glassy InGaZnO4, O atom (bonded to 2 In and 1 Ga; 2.50 Å from the defect) at interstitial H (charge -1; as a hydroxyl; nearest metals Zn at 2.4 Å, Ga at 2.4 Å, Zn at 2.7 Å, In at 3.1 Å and In at 3.3 Å) | r²SCAN (remark: such values missed their lab check; a learned potential made the glass; metals trap two of the electrons, and in HSE06 such forms are almost never as stable as charge +1; includes a lasting rearrangement of the glass) | quadrupole coupling C_Q of ¹⁷O 4.37 MHz | field-gradient asymmetry η 0.69